compound & symmetry & functional & result \\
\hline
NbTcAl & P4/nmm & r²SCAN & phonon-limited resistivity at 300 K along the most conductive direction (r2SCAN) 11.40 uOhm cm; r2SCAN electrical resistivity anisotropy ratio (max/min) 12.02; ρph(77 K) from Ziman's formula with r2SCAN 1.90 uOhm cm; r2SCAN relative temperature coefficient of the electron-phonon resistivity, d(ln ρ)/dT, at 300 K 0.382 % per K; r2SCAN Drude scattering time τ at 300 K 22.9 fs; plasma energy ħω_p (r2SCAN) 3.60 eV \\
orthorhombic MoPt2Si3 & Pmc21 & r²SCAN & phonon-limited resistivity at 300 K along the most conductive direction (r2SCAN) 16.25 uOhm cm \\
BaCu2Al3 & Cmcm & r²SCAN & phonon-limited resistivity at 300 K along the most conductive direction (r2SCAN) 15.32 uOhm cm \\
Zr3AlO & Cmcm & r²SCAN & phonon-limited resistivity at 300 K along the most conductive direction (r2SCAN) 19.80 uOhm cm \\
tetragonal HfPd15Pb4 & P4/mmm & r²SCAN & phonon-limited resistivity at 300 K along the most conductive direction (r2SCAN) 35.89 uOhm cm \\
tetragonal Zr4TaN4 & I4/m & r²SCAN & phonon-limited resistivity at 300 K along the most conductive direction (r2SCAN) 33.92 uOhm cm; r2SCAN electrical resistivity anisotropy ratio (max/min) 1.89; ρph(77 K) from Ziman's formula with r2SCAN 3.88 uOhm cm; r2SCAN relative temperature coefficient of the electron-phonon resistivity, d(ln ρ)/dT, at 300 K 0.438 % per K; r2SCAN Drude scattering time τ at 300 K 9.8 fs; plasma energy ħω_p (r2SCAN) 3.53 eV \\
Ti10Si3As3 & P-62m & r²SCAN & phonon-limited resistivity at 300 K along the most conductive direction (r2SCAN) 34.08 uOhm cm \\
TiAl2 & Cmmm & r²SCAN & phonon-limited resistivity at 300 K along the most conductive direction (r2SCAN) 12.19 uOhm cm \\